optPBE-vdW predicts that β-Li₃Sb (+3.6% shear strain between [110] and [001]) has a lowest optical phonon at the zone centre (negative if imaginary) of 145.3 cm⁻¹.

PBEsol gives Y2AuGe (Amm2) a lowest optical phonon at the zone centre (negative if imaginary) of 83.99 cm⁻¹.

N12 gives tetragonal CrTi₂Mg (P4/mmm) (on the lattice of MgTi2Mo) a lowest optical phonon at the zone centre (negative if imaginary) of 101.9 cm⁻¹.

PET-OMAD-S (machine-learned potential) predicts that tetragonal Zn₂YGe (P4/mmm) (+0.8% biaxial strain in the (001) plane) has a lowest optical phonon at the zone centre (negative if imaginary) of 58.12 cm⁻¹.

PBEsol gives cubic Mg₂Si (+2.4% uniaxial strain along [001]) a lowest optical phonon at the zone centre (negative if imaginary) of 239.4 cm⁻¹.

r2SCAN+D3(BJ) predicts that trigonal Sn₄HfS₆Se₄ (P3m1) has a lowest optical phonon at the zone centre (negative if imaginary) of 12.93 cm⁻¹.

PBEsol gives trigonal HgHfS₂ (P3m1) a lowest optical phonon at the zone centre (negative if imaginary) of 13.70 cm⁻¹.

SevenNet-0 (machine-learned potential) gives orthorhombic ordered Cs₀.₅Rb₀.₅AuO₂ (Amm2) (at 3 GPa) a lowest optical phonon at the zone centre (negative if imaginary) of 60.52 cm⁻¹.

PBEsol predicts that orthorhombic RuSi (Pnma) has a lowest optical phonon at the zone centre (negative if imaginary) of 133.5 cm⁻¹.

CHGNet 0.3.0 (machine-learned potential) predicts that tetragonal Ga₂NiFe₅ (I4/mmm) has a lowest optical phonon at the zone centre (negative if imaginary) of -79.29 cm⁻¹.

rVV10 gives monoclinic Pt₂ZrS₅Se (Cm) a lowest optical phonon at the zone centre (negative if imaginary) of 48.88 cm⁻¹.

r2SCAN predicts that monoclinic Sn₃Ca₂O₈ (C2/m) (+2% uniaxial strain along [010], other dimensions held) has a lowest optical phonon at the zone centre (negative if imaginary) of 121.0 cm⁻¹, a mean electronic relative permittivity of 3.463 and a long-wavelength refractive index (mean over directions) of 1.861.

PBEsol predicts that Ti6NbAlC4 (P-6m2) has a lowest optical phonon at the zone centre (negative if imaginary) of 28.92 cm⁻¹.

r2SCAN gives tetragonal Fe₂MgSiP (I4mm) a lowest optical phonon at the zone centre (negative if imaginary) of 186.1 cm⁻¹.

r2SCAN+D3(BJ) gives RhBr3 (C2/m) (at 2 GPa) a lowest optical phonon at the zone centre (negative if imaginary) of 79.54 cm⁻¹.

r2SCAN gives NiAs-type ScTe (P6₃/mmc) (+2% uniaxial strain along [1-100], other dimensions held) a lowest optical phonon at the zone centre (negative if imaginary) of 115.6 cm⁻¹.

r2SCAN gives orthorhombic ordered Mg₀.₂₅Cd₀.₇₅Te (Amm2) a lowest optical phonon at the zone centre (negative if imaginary) of 29.30 cm⁻¹, a mean lattice thermal conductivity at 300 K of 4.852 W/(m K) and a mean lattice thermal conductivity at 300 K with a single isotope of each element of 4.936 W/(m K).

Tersoff (force field) gives beta-cristobalite SiO₂ (I-42d) (+4.5% shear strain between [110] and [001]) a lowest optical phonon at the zone centre (negative if imaginary) of 139.0 cm⁻¹.

MACE-MPA-0 (machine-learned potential) gives monoclinic Ge₇C (Pm) a lowest optical phonon at the zone centre (negative if imaginary) of 68.47 cm⁻¹.

PET-OMat-S (machine-learned potential) gives NaLi2Bi (R3m) a lowest optical phonon at the zone centre (negative if imaginary) of 86.76 cm⁻¹.

PBEsol predicts that hexagonal Ni₅Nb (P-62m) has a lowest optical phonon at the zone centre (negative if imaginary) of 155.2 cm⁻¹.

vdW-DF3-opt1 gives Be3ZnSe4 (P-43m) (at 2.5 GPa) a lowest optical phonon at the zone centre (negative if imaginary) of 97.18 cm⁻¹.

r2SCAN gives trigonal Sn₂Cu₂ScCa (P-3m1) a lowest optical phonon at the zone centre (negative if imaginary) of 64.94 cm⁻¹.

LDA predicts that tetragonal SnScTe (P4/nmm) (+1% biaxial strain in the (001) plane, other dimensions held) has a lowest optical phonon at the zone centre (negative if imaginary) of 39.74 cm⁻¹.